DFT results

Formula	Case	Method	Remark	Adsorbate-induced vacuum level shift relative to the adsorbate-free surface [eV]
hydroxylated monoclinic HfO2(-111), with 2.3 terminal OH and 2.3 bridging OH per nm²	reacted SF4 (split into F3S (on O) and F (on Hf)), coverage 0.76 per nm²	r²SCAN on r²SCAN+rVV10 geometries	other products may be lower	0.52